Calculated properties

Task: estimate the DFT-r2SCAN result for the (001) surface of Bi3VO7 [P-1] (ending in Bi over O, from the bulk band edges).
Answer: electron affinity 3.20 eV

Q: What does DFT-HSE06 give for O on N's site next to O on N's site in β-Si3N4 [P63/m] (remark: the host may rearrange around O_N–O_N(-2))?
A: The metastable transition level above valence band (-1/-2) is 4.00 eV and the metastable transition level below conduction band (-1/-2) is 1.78 eV.

Task: estimate the r2SCAN+rVV10 result for the (100) surface of MnInAlTe4 [I-4] (ending in half a plane of Te over MnInAl).
Answer: moment within spheres of topmost atoms (Mn) 4.33 μB

Task: estimate the DFT-r2SCAN result for the (11-1) face of Lu5Ru2O12 [C2/m] (Lu termination above 2 O, from the bulk band edges).
Answer: electron affinity 4.51 eV

Q: What does r2SCAN with HSE06 band edges give for Nb on Sb's site in NbSbO4 [Pna21] (remark: further charges may be stable)?
A: The zero phonon line (hole capture at charge +1) is 2.62 eV, the relaxation energy (hole capture at charge +1) is 0.69 eV, the mean phonon energy (hole capture at charge +1) is 70 meV, the lower bound on the Huang Rhys factor (hole capture at charge +1) is 9.9, the classical barrier to nonradiative capture (hole capture at charge +1) is 1.33 eV and the emission peak if radiative (hole capture at charge +1) is 1.92 eV.

Task: estimate the DFT-HSE06 result for the (100) face of Zn3Sb4O6F6 [I-43m] (a half layer of O2F2 termination above 2 Sb, from the bulk band edges).
Answer: ionization potential 7.99 eV

Q: What does DFT-r2SCAN give for a dilute As solute in SrPtGe [P213] (remark: it replaces Ge; with a chemical potential of -1.19 eV for the replaced atom)?
A: The heat of solution from its element is -1.59 eV.

Task: estimate the DFT-r2SCAN result for the (110) face of CdZnS2 [Pmc2_1] (CdZnS2 termination above CdZnS2, from the bulk band edges).
Answer: electron affinity 4.25 eV

Q: What does DFT-r2SCAN give for the (001) face of LiMgInMo3O12 [P-1] (3 O termination above In, from the bulk band edges)?
A: The electron affinity is 4.32 eV.

Q: What does r2SCAN with HSE06 band edges give for a nitrogen dopant on a selenium site (N_Se) in kesterite copper zinc tin selenide [I-4] (in the growth that favours it most)?
A: The formation energy with Fermi level at valence band top (charge 0) is 3.13 eV and the formation energy with Fermi level at valence band top (charge -1) is 3.15 eV.

Task: estimate the DFT-r2SCAN result for an isolated Si solute atom in L12 Cu3Ag (remark: it replaces Ag; with a chemical potential of 0.0 eV for the replaced atom).
Answer: heat of solution from its element -0.46 eV

Q: What does r2SCAN+U give for epsilon-titanium(II) oxide?
A: The net moment is 0.00 μB per atom.

Task: estimate the DFT-HSE06 result for interstitial H in CuP2Se [Pbca].
Answer: transition level above valence band (+1/-1) 0.68 eV and transition level below conduction band (+1/-1) 0.78 eV

Q: What does DFT-r2SCAN give for the (010) surface of Cs3AlO3 [P21/c] (ending in Cs over Cs and O)?
A: The tensile surface stress averaged over directions is 0.1 N/m.

Q: What does r2SCAN with HSE06 band edges give for Co on C's site in 4H-SiC [P63mc] (site 2a at 0 0 0.19, in the growth that favours it most)?
A: The formation energy with Fermi level in mid gap is 4.92 eV.

Task: estimate the r2SCAN with HSE06 band edges result for P vacancy in Ca5Al2P6 [Pbam] (site 4h at 0.01 0.41 0.5) (remark: further charges may be stable).
Answer: transition level above valence band (+1/0) 0.66 eV, transition level below conduction band (+1/0) 0.53 eV, transition level above valence band (0/-1) 1.02 eV and transition level below conduction band (0/-1) 0.17 eV